Simulation summary

Formula & Space group & Case & Method & Remark & Result & lab value \\
\hline
trigonal Te & P3$_{1}$21 & neutral lattice vacancy (VTe), 27-site supercell, all Δμ = 0 relative to the elemental phases & PET-OMat-S+D3(BJ) (machine-learned potential) & - & ΔE$_{f}$ 0.80 eV & Te (P3121): vacancy formation energy = 0.8 eV (single crystal, approximate, from quenched-in acceptor concentration attributed to vacancies, quenching) \\
ordered Mg$_{0.5}$Zn$_{0.5}$Al$_{2}$O$_{4}$ & I$\bar{4}$m2 & Ge-for-Al substitution (GeAl), substitution level 1/8 & DFT (PBE) & doubtful: it includes the strain energy of another functional's geometry & energy of substitution 5.77 eV & - \\